polar orthorhombic HfO₂ (space group 29) with cation-site Eu at 12.5% and compensating O vacancies on 3.12% of the O sublattice (zero external stress, random alloy modelled by one Hf₂₈Eu₄O₆₂ SQS) was studied in r2SCAN+rVV10, where its mean Bader charge on Eu atoms equals 2.21 e, its mean Bader charge on Hf atoms equals 2.72 e and its mean Bader charge on O atoms equals -1.37 e.